Simulation summary

Rb2KNb3O9 (P3m1), at 12 GPa
functional: HSE06
change in volume: -8.215 %

ordered WSe₁.₂₅S₀.₇₅ (Cm), uniaxial [010] strain of +1.5%, laterally clamped
functional: r2SCAN+D3(BJ)
calculated band gap: 1.05 eV